Simulation summary

AlIn₃As₄ [#215], Ge replacing As, ordered phase of the alloy | DD-RSH-CAM | distance from the Ge atom to its nearest neighbour, Al (charge 0) 2.47 Å | displacement of the Ge atom from the lattice site (charge 0) 0.11 Å
zinc-blende aluminum phosphide, Ge replacing P | hybrid DFT (HSE06) | distance from the Ge atom to its nearest neighbour, Al (charge +1) 2.46 Å | displacement of the Ge atom from the lattice site (charge +1) 0.11 Å | distance from the Ge atom to its nearest neighbour, Al (charge 0) 2.41 Å | displacement of the Ge atom from the lattice site (charge 0) 0.10 Å